{"formula": "Zn₂SbI", "sg": "I4̄2d, tetragonal", "xc": "r²SCAN+rVV10", "volumetric mass density [g/cm³]": 5.19, "E_coh [eV atom⁻¹]": 2.14}
{"formula": "TaCr₃H₈ (tantalum chromium hydride)", "sg": "Pm3̄m, cubic", "xc": "r2SCAN meta-GGA", "volumetric mass density [g/cm³]": 6.68, "signed distance to the hull of all other phases (positive above) [meV atom⁻¹]": 7, "E_coh [eV atom⁻¹]": 3.13, "density of states at the Fermi level [per eV per atom]": 0.23}
{"formula": "SrRhGeH", "sg": "P4/nmm, tetragonal", "xc": "r2SCAN meta-GGA", "volumetric mass density [g/cm³]": 5.99, "signed distance to the hull of all other phases (positive above) [meV atom⁻¹]": 4, "E_coh [eV atom⁻¹]": 4.14, "density of states at the Fermi level [per eV per atom]": 0.19}
{"formula": "RhCuH₂ (rhodium copper hydride)", "sg": "P4/mmm, tetragonal", "xc": "r2SCAN meta-GGA", "volumetric mass density [g/cm³]": 9.24, "signed distance to the hull of all other phases (positive above) [meV atom⁻¹]": 39, "E_coh [eV atom⁻¹]": 3.48, "density of states at the Fermi level [per eV per atom]": 0.23}
{"formula": "Ni3Al4", "sg": "P4/mmm", "xc": "r2SCAN meta-GGA", "volumetric mass density [g/cm³]": 5.15, "signed distance to the hull of all other phases (positive above) [meV atom⁻¹]": 73, "E_coh [eV atom⁻¹]": 4.63, "density of states at the Fermi level [per eV per atom]": 0.41}
{"formula": "Ca3(PO4)2", "sg": "R-3m", "xc": "r2SCAN meta-GGA", "volumetric mass density [g/cm³]": 3.48, "signed distance to the hull of all other phases (positive above) [meV atom⁻¹]": 15, "E_coh [eV atom⁻¹]": 5.87, "lab value": "density = 3.469 g/cm³ (γ (tuite structure), synthetic, X-ray density); Ca3(PO4)2 (phase not stated): cohesive energy = 7278 kJ/mol (298 K, enthalpy of atomisation at 298.15 K)"}
{"formula": "LiBH4", "sg": "P42/nmc", "xc": "r2SCAN meta-GGA", "volumetric mass density [g/cm³]": 0.78, "signed distance to the hull of all other phases (positive above) [meV atom⁻¹]": 31, "E_coh [eV atom⁻¹]": 3.19, "lab value": "LiBH4 (phase not stated): density = 0.66 g/cm³ (298 K, orthorhombic)"}
{"formula": "Ba₂(O₂)F₂", "sg": "C2/m, monoclinic", "xc": "BEEF-vdW", "volumetric mass density [g/cm³]": 5.01}
{"formula": "CuZnGe (copper zinc germanide)", "sg": "F4̄3m, cubic", "xc": "r2SCAN meta-GGA", "volumetric mass density [g/cm³]": 7.18, "signed distance to the hull of all other phases (positive above) [meV atom⁻¹]": 99, "E_coh [eV atom⁻¹]": 3.06, "density of states at the Fermi level [per eV per atom]": 0.28}
{"formula": "Sr₅Ge₃ (strontium germanide)", "sg": "I4/mcm, tetragonal", "xc": "r2SCAN meta-GGA", "volumetric mass density [g/cm³]": 4.14, "signed distance to the hull of all other phases (positive above) [meV atom⁻¹]": 7, "E_coh [eV atom⁻¹]": 3.24, "density of states at the Fermi level [per eV per atom]": 0.25}
{"formula": "Si2B3O4N3", "sg": "C2", "case": "no spin", "xc": "r2SCAN meta-GGA", "volumetric mass density [g/cm³]": 2.43, "E_coh [eV atom⁻¹]": 6.63}
{"formula": "calcium hafnium sulfide (CaHfS₃)", "sg": "Cmcm, orthorhombic", "xc": "r²SCAN+rVV10", "volumetric mass density [g/cm³]": 4.97, "signed distance to the hull of all other phases (positive above) [meV atom⁻¹]": 14, "E_coh [eV atom⁻¹]": 5.69}
{"formula": "Zr₇B₁₀N₂", "sg": "R3̄m, rhombohedral", "xc": "r2SCAN meta-GGA", "volumetric mass density [g/cm³]": 6.35, "signed distance to the hull of all other phases (positive above) [meV atom⁻¹]": 6, "E_coh [eV atom⁻¹]": 7.10, "density of states at the Fermi level [per eV per atom]": 0.12}
{"formula": "ScTaN₂ (scandium tantalum nitride)", "sg": "R3m, rhombohedral", "xc": "r2SCAN meta-GGA", "volumetric mass density [g/cm³]": 9.68, "signed distance to the hull of all other phases (positive above) [meV atom⁻¹]": 103, "E_coh [eV atom⁻¹]": 7.15, "density of states at the Fermi level [per eV per atom]": 0.00}
{"formula": "In₃AsSe₃", "sg": "R3m, rhombohedral", "xc": "r²SCAN+rVV10", "volumetric mass density [g/cm³]": 5.46, "E_coh [eV atom⁻¹]": 3.31}
{"formula": "Li₄H₃ (lithium hydride)", "sg": "P4/mmm, tetragonal", "xc": "rev-vdW-DF2", "volumetric mass density [g/cm³]": 0.77, "signed distance to the hull of all other phases (positive above) [meV atom⁻¹]": 72, "density of states at the Fermi level [per eV per atom]": 0.19}
{"formula": "TlBiF₄ (thallium bismuth fluoride)", "sg": "C2/m, monoclinic", "xc": "r²SCAN+rVV10", "volumetric mass density [g/cm³]": 8.46, "signed distance to the hull of all other phases (positive above) [meV atom⁻¹]": 10, "E_coh [eV atom⁻¹]": 3.83}
{"formula": "CsSnH₃ (cesium tin hydride)", "sg": "Cm, monoclinic", "xc": "r²SCAN+rVV10", "volumetric mass density [g/cm³]": 3.46, "signed distance to the hull of all other phases (positive above) [meV atom⁻¹]": 50, "E_coh [eV atom⁻¹]": 2.39}
{"formula": "NiGeSe", "sg": "F-43m", "xc": "GGA-PBEsol", "volumetric mass density [g/cm³]": 7.03, "density of states at the Fermi level [per eV per atom]": 0.22}
{"formula": "Ag₃O (silver oxide)", "sg": "P3̄1m, trigonal", "xc": "r2SCAN meta-GGA", "volumetric mass density [g/cm³]": 9.23, "signed distance to the hull of all other phases (positive above) [meV atom⁻¹]": -16, "density of states at the Fermi level [per eV per atom]": 0.14}
{"formula": "NiGeS", "sg": "R3", "xc": "r2SCAN meta-GGA", "volumetric mass density [g/cm³]": 6.11, "signed distance to the hull of all other phases (positive above) [meV atom⁻¹]": 12, "E_coh [eV atom⁻¹]": 4.23}
{"formula": "LuYSnC (lutetium yttrium tin carbide)", "sg": "P6₃mc, hexagonal", "xc": "r2SCAN meta-GGA", "volumetric mass density [g/cm³]": 7.62, "signed distance to the hull of all other phases (positive above) [meV atom⁻¹]": 42, "E_coh [eV atom⁻¹]": 5.52, "density of states at the Fermi level [per eV per atom]": 0.29}
{"formula": "LaNiGeH", "sg": "P4/nmm", "xc": "r2SCAN meta-GGA", "volumetric mass density [g/cm³]": 6.83, "signed distance to the hull of all other phases (positive above) [meV atom⁻¹]": -32, "E_coh [eV atom⁻¹]": 4.45, "density of states at the Fermi level [per eV per atom]": 0.58}
{"formula": "Sc2TiPt3", "sg": "P-3m1", "xc": "GGA-PBEsol", "volumetric mass density [g/cm³]": 11.94, "density of states at the Fermi level [per eV per atom]": 0.88}
{"formula": "NaZr₃AsS₄", "sg": "P3m1, trigonal", "xc": "r²SCAN+rVV10", "volumetric mass density [g/cm³]": 4.41, "signed distance to the hull of all other phases (positive above) [meV atom⁻¹]": 46, "E_coh [eV atom⁻¹]": 5.49, "density of states at the Fermi level [per eV per atom]": 0.42}
{"formula": "AuPH₂", "sg": "R32, rhombohedral", "xc": "r²SCAN+rVV10", "volumetric mass density [g/cm³]": 4.98, "signed distance to the hull of all other phases (positive above) [meV atom⁻¹]": 49, "E_coh [eV atom⁻¹]": 3.03}
{"formula": "SrPdPtH3", "sg": "I4mm", "xc": "GGA-PBEsol", "volumetric mass density [g/cm³]": 9.34, "density of states at the Fermi level [per eV per atom]": 0.19}
{"formula": "CsI2O5F", "sg": "Cm", "xc": "r²SCAN+rVV10", "volumetric mass density [g/cm³]": 4.34, "signed distance to the hull of all other phases (positive above) [meV atom⁻¹]": 67, "E_coh [eV atom⁻¹]": 2.98}
{"formula": "Nb₂BeGe₂ (niobium beryllium germanide)", "sg": "P4/mbm, tetragonal", "xc": "r2SCAN meta-GGA", "volumetric mass density [g/cm³]": 7.27, "signed distance to the hull of all other phases (positive above) [meV atom⁻¹]": 294, "E_coh [eV atom⁻¹]": 4.99, "density of states at the Fermi level [per eV per atom]": 0.41}
{"formula": "lithium calcium silicate (Li₂CaSiO₄)", "sg": "Cm, monoclinic", "xc": "r2SCAN meta-GGA", "volumetric mass density [g/cm³]": 2.88, "signed distance to the hull of all other phases (positive above) [meV atom⁻¹]": 9, "E_coh [eV atom⁻¹]": 5.56}
{"formula": "Ca₂TiO₄ (calcium titanium oxide)", "sg": "Pbca, orthorhombic", "xc": "GGA-PBEsol", "volumetric mass density [g/cm³]": 3.72}
{"formula": "ThOF", "sg": "F4̄3m, cubic", "xc": "r²SCAN+rVV10", "volumetric mass density [g/cm³]": 9.72, "E_coh [eV atom⁻¹]": 7.04, "density of states at the Fermi level [per eV per atom]": 0.639}